We ran DFT-r2SCAN on KSrRhO3 in C2/m and found that its Sr-4d N(E_F) per eV per Sr atom is 0.047, its Rh-4d N(E_F) per eV per Rh atom is 0.94 and its O-2p N(E_F) per eV per O atom is 0.22.
When Rb3Ac2UTe6 in C2/m is calculated with r2SCAN+rVV10, the uranium 5f occupation number per atom is 3.2, the U 5f-band center vs. VBM (occupied states) is -0.09 eV, the tellurium 5s occupation number per atom is 1.7, the Te 5s-band center vs. VBM (occupied states) is -10.85 eV, the tellurium 5p occupation number per atom is 4.7 and the Te 5p-band center vs. VBM (occupied states) is -2.51 eV.
We ran DFT-r2SCAN on Zr5CoPb3 in P63/mcm and found that its average atomic basin volume of zirconium from Bader analysis is 17.0 Å³, its average atomic basin volume of cobalt from Bader analysis is 19.5 Å³ and its average atomic basin volume of lead from Bader analysis is 30.7 Å³.
When CsEuI2Cl in P4/mbm is calculated with r2SCAN+rVV10, the calculated bandgap is 1.14 eV.